| Compound | Space group | Theory | Mass density [g/cm3] | Decomposition energy ΔE$_{d}$ (compound minus competing phases) [meV per atom] | E$_{coh}$ per atom [eV/atom] | Density of states at the Fermi level [per eV per atom] |
|---|---|---|---|---|---|---|
| ReMo$_{11}$Al$_{8}$N$_{24}$ | C2, no. 5 | DFT-r2SCAN | 7.01 | 29 | 5.76 | 0.10 |